Crystal & Symmetry & Case & Method & Remark & Result \\
\hline
cubic Sr$_{3}$Nb$_{4}$O$_{12}$ & Im-3 & neutral vacant Sr site, 38-atom cell & GGA-PBEsol & - & density of states within about 0.4 eV of the Fermi level 0.148 states/eV per atom \\
Mg6Ga5N & R-3c & Al substituting for Ga (10-fold site), 1 in 10 & SOGGA & - & density of states within about 0.4 eV of the Fermi level 0.282 states/eV per atom \\
monoclinic Co$_{3}$NiGe$_{8}$ & C2 & neutral vacant Co site (site 3 of 3), 36-atom cell & r2SCAN+rVV10 & - & density of states within about 0.4 eV of the Fermi level 0.321 states/eV per atom \\
tetragonal Rh$_{2}$AuIn & P4/mmm & - & r²SCAN & - & density of states within about 0.4 eV of the Fermi level 0.828 states/eV per atom \\
trigonal Ti$_{2}$CuAl$_{3}$ & P3m1 & - & r2SCAN+rVV10 & - & density of states within about 0.4 eV of the Fermi level 0.667 states/eV per atom \\
hexagonal MgCr$_{6}$P$_{4}$ & P-6m2 & neutral vacant Cr site (4-fold site), 33-atom cell & GGA-PBEsol & - & density of states within about 0.4 eV of the Fermi level 0.959 states/eV per atom; spin polarisation near the Fermi level -1.51 %; largest spin moment on one atom 0.431 μB \\
orthorhombic Ba$_{3}$Zn$_{11}$ & Immm & - & HSE & - & density of states within about 0.4 eV of the Fermi level 0.411 states/eV per atom \\
orthorhombic TaW$_{3}$S$_{8}$ & Imm2 & neutral vacant W site (site 2 of 2), 24-atom cell & HSE06+D3(BJ) & - & density of states within about 0.4 eV of the Fermi level 0.167 states/eV per atom \\
orthorhombic Cu$_{21}$SiGe$_{2}$ & Immm & - & HSE & - & density of states within about 0.4 eV of the Fermi level 0.206 states/eV per atom; energy of mixing from Cu7Si and Cu7Ge in the Fm-3m structure -0.393 meV/atom \\
orthorhombic Sc$_{7}$Si$_{2}$Te$_{2}$ & Imm2 & - & GGA-PBEsol & - & density of states within about 0.4 eV of the Fermi level 1.017 states/eV per atom \\
CsCuAs & C2/m & neutral Cu-on-As antisite, 36-atom cell & r²SCAN & - & density of states within about 0.4 eV of the Fermi level 0.555 states/eV per atom \\
L12 Fe$_{3}$Ge & - & Fe-site Zr, 4.17% Zr & r²SCAN & - & density of states within about 0.4 eV of the Fermi level 0.461 states/eV per atom; spin polarisation near the Fermi level -12.63 %; net spin moment of the cell 59.08 μB; largest spin moment on one atom 2.818 μB \\
monoclinic Ca$_{4}$CuNi$_{3}$Si$_{8}$ & C2/m & - & r²SCAN & - & density of states within about 0.4 eV of the Fermi level 0.286 states/eV per atom; energy of mixing from CaNiSi2 and CaCuSi2 in the P63/mmc structure -5.761 meV/atom \\
tetragonal Sc$_{2}$ZnGa & P4/mmm & Ga-site Li, 1 in 8 & HSE & - & density of states within about 0.4 eV of the Fermi level 0.494 states/eV per atom \\
trigonal Nb$_{3}$WCr$_{8}$ & P3m1 & Nb-site Zr (next to 12 Cr, 3 Nb and 1 W), 1 in 9 & HISS & doubtful: the cell isn't fully relaxed & density of states within about 0.4 eV of the Fermi level 0.554 states/eV per atom \\
tetragonal Ta$_{3}$Ge$_{2}$ & P4/mbm & neutral C interstitial defect, 30-atom cell & HSE & - & density of states within about 0.4 eV of the Fermi level 0.425 states/eV per atom \\